Computed values

| Formula | System | Theory | Remark | Result |
|---|---|---|---|---|
| SiH₃(NiPr₂) on clean β-Si₃N₄(0001) | 0.67 intact molecules per nm² | r2SCAN+rVV10 | the surface is metastable, as it has a lower form; at best metastable, as a reacted form is lower in r2SCAN+rVV10 | shortest bond from adsorbate H to surface Si 1.64 Å; largest change in Si-H bond length on adsorption 0.082 Å; largest change in C-H bond length on adsorption 0.035 Å; largest change in Si-N bond length on adsorption -0.019 Å |
| H(ads) on NbSi₂(101̄2) (Si termination, O precoverage 11.7 nm⁻²) | surface cell area 1.53 nm² | rev-vdW-DF2 | the surface itself rearranges; the layer has a lower arrangement that the search missed; may include a further rebuilding of the surface | shortest bond from adsorbate H to surface Si 1.64 Å; shortest bond from adsorbate H to surface Nb 1.93 Å |
| H adsorbed at the Ni termination of δ-Ni₂Si(100) (b < a < c axis convention) in the presence of 11.5 pre-adsorbed Si per nm² | surface cell area 1.05 nm² | rev-vdW-DF2 | the surface itself rearranges; the layer rearranges into a higher form than its reference, and a lower one may exist | shortest bond from adsorbate H to surface Si 1.50 Å |